Calculated properties

[r²SCAN+U+rVV10] CrF3·2H2O [P2_1/c]: F 2p orbital occupancy per atom = 5.6, F 2p-band center vs. VBM (occupied states) = -3.54 eV
[DFT-r2SCAN] MnRhPdSn [I-4m2]: Mn spin moment magnitude (with SOC) = 4.11 μ_B
[DFT-r2SCAN] Y2PdGa10 [I4/mmm]: intensity reflection coefficient at 450 nm = 62 %, intensity reflection coefficient at 550 nm = 63 %, intensity reflection coefficient at 633 nm = 63 %, intensity reflection coefficient at 650 nm = 64 %
[DFT-r2SCAN] LaCoAl6 [P4/mmm]: density of states at the Fermi level = 0.39 per eV per atom